Simulation summary

AgGe2Zr (P4/nmm, no. 129)
functional: HSE12s
atomic volume: 18.0 A^3/atom

ScAgF4 (P4/mmm)
functional: MS-PBEl
conduction-band effective mass: 0.64 m0

barium orthogermanate (I4/mmm, no. 139)
functional: r2SCAN+D3(BJ)
atomic volume: 14.7 A^3/atom

HfCu4Ga (F-43m)
functional: HSE06
remark: without LO-TO splitting
maximum zone-center phonon frequency (no LO-TO splitting): 332 cm⁻¹

AlInTa2 (I-4m2, no. 119), on the lattice of Zr2InAl
functional: WC
calculated energy band gap: 0.00 eV

Ga4NP3 (Pmm2)
functional: HSE06
calculated direct band gap: 0.728 eV

AuC4CsN4Rb2 (Cc, no. 9)
functional: r2SCAN+D3(BJ)-ATM
conduction-band effective mass: 2.31 m0

Ga2In2P3Sb (Cmm2, no. 35)
functional: LDA
remark: without LO-TO splitting
maximum zone-center phonon frequency (no LO-TO splitting): 332 cm⁻¹